[r²SCAN] rocksalt tin arsenide (remark: not checked against measurements): Sharvin conductance per unit area through the (001) plane = 0.689 ×10¹⁵ S/m², Sharvin conductance per unit area through the (110) plane = 0.792 ×10¹⁵ S/m², Sharvin conductance per unit area through the (111) plane = 0.838 ×10¹⁵ S/m², direction-averaged specific Sharvin conductance = 0.779 ×10¹⁵ S/m²
[r²SCAN] MgCu4Sn (F-43m), r2SCAN structure: Sharvin conductance per unit area through the (001) plane = 0.314 ×10¹⁵ S/m², Sharvin conductance per unit area through the (110) plane = 0.329 ×10¹⁵ S/m², Sharvin conductance per unit area through the (111) plane = 0.315 ×10¹⁵ S/m²
[LAK] NbReSi (P-62m), r2SCAN structure: Sharvin conductance per unit area through the (0001) plane = 0.552 ×10¹⁵ S/m², Sharvin conductance per unit area through the (10-10) plane = 0.294 ×10¹⁵ S/m², Sharvin conductance per unit area through the (11-20) plane = 0.294 ×10¹⁵ S/m², Sharvin conductance per unit area through the (10-11) plane = 0.505 ×10¹⁵ S/m²
[PBEsol] YMg4Cu (Cmmm), r2SCAN structure, axes c < a < b: Sharvin conductance per unit area through the (111) plane = 0.463 ×10¹⁵ S/m²
[HSE06] SrAg2 (Imma), r2SCAN structure, axes a < b < c: Sharvin conductance per unit area through the (111) plane = 0.438 ×10¹⁵ S/m²
[r²SCAN] SrMg2Pd (Cmcm), r2SCAN structure, axes a < c < b: Sharvin conductance per unit area through the (001) plane = 0.566 ×10¹⁵ S/m², Sharvin conductance per unit area through the (100) plane = 0.451 ×10¹⁵ S/m², Sharvin conductance per unit area through the (010) plane = 0.302 ×10¹⁵ S/m², Sharvin conductance per unit area through the (110) plane = 0.460 ×10¹⁵ S/m², Sharvin conductance per unit area through the (101) plane = 0.509 ×10¹⁵ S/m², Sharvin conductance per unit area through the (011) plane = 0.512 ×10¹⁵ S/m²
[LAK] sodium zinc antimonide (P4/nmm), r2SCAN structure (remark: its Fermi surface is small, so slight doping could change this greatly; it has a gap, or nearly one, in some functional, so may be no metal): Sharvin conductance per unit area through the (001) plane = 0.0130 ×10¹⁵ S/m², Sharvin conductance per unit area through the (100) plane = 0.0464 ×10¹⁵ S/m², Sharvin conductance per unit area through the (110) plane = 0.0515 ×10¹⁵ S/m², Sharvin conductance per unit area through the (101) plane = 0.0419 ×10¹⁵ S/m², Sharvin conductance per unit area through the (111) plane = 0.0479 ×10¹⁵ S/m²
[HSE06] MgCu2 Laves phase, r2SCAN structure: Sharvin conductance per unit area through the (001) plane = 0.961 ×10¹⁵ S/m², Sharvin conductance per unit area through the (110) plane = 0.990 ×10¹⁵ S/m², Sharvin conductance per unit area through the (111) plane = 0.937 ×10¹⁵ S/m²
[PBEsol] Ca2Hg (Pnma), r2SCAN structure, axes b < a < c: Sharvin conductance per unit area through the (111) plane = 0.386 ×10¹⁵ S/m²
[r²SCAN] B2 ZrRu, r2SCAN structure: Sharvin conductance per unit area through the (001) plane = 0.434 ×10¹⁵ S/m², Sharvin conductance per unit area through the (110) plane = 0.430 ×10¹⁵ S/m², Sharvin conductance per unit area through the (111) plane = 0.428 ×10¹⁵ S/m²
[HSE06] Cr3Si-type trimolybdenum silicide (remark: not checked against measurements): Sharvin conductance per unit area through the (001) plane = 0.808 ×10¹⁵ S/m², Sharvin conductance per unit area through the (110) plane = 0.765 ×10¹⁵ S/m², Sharvin conductance per unit area through the (111) plane = 0.764 ×10¹⁵ S/m², direction-averaged specific Sharvin conductance = 0.779 ×10¹⁵ S/m²
[PBEsol] LaAuBi2 (P4/nmm), r2SCAN structure (remark: without dispersion, so weakly bound layers or chains may lie too far apart): Sharvin conductance per unit area through the (001) plane = 0.231 ×10¹⁵ S/m², Sharvin conductance per unit area through the (100) plane = 0.408 ×10¹⁵ S/m², Sharvin conductance per unit area through the (110) plane = 0.362 ×10¹⁵ S/m², Sharvin conductance per unit area through the (101) plane = 0.387 ×10¹⁵ S/m², Sharvin conductance per unit area through the (111) plane = 0.353 ×10¹⁵ S/m²
[PBEsol] NaAuGe (Imm2), r2SCAN structure, axes a < b < c: Sharvin conductance per unit area through the (111) plane = 0.437 ×10¹⁵ S/m²
[r2SCAN + spin-orbit coupling] B2 TiRu, r2SCAN structure: Sharvin conductance per unit area through the (001) plane = 0.454 ×10¹⁵ S/m², Sharvin conductance per unit area through the (110) plane = 0.447 ×10¹⁵ S/m², Sharvin conductance per unit area through the (111) plane = 0.451 ×10¹⁵ S/m²
[LAK] FeB-type YNi, r2SCAN structure, axes b < c < a: Sharvin conductance per unit area through the (111) plane = 0.519 ×10¹⁵ S/m²
[PBEsol] C15 LaPt2 (Fd-3m), r2SCAN structure: Sharvin conductance per unit area through the (001) plane = 0.277 ×10¹⁵ S/m², Sharvin conductance per unit area through the (110) plane = 0.289 ×10¹⁵ S/m², Sharvin conductance per unit area through the (111) plane = 0.294 ×10¹⁵ S/m²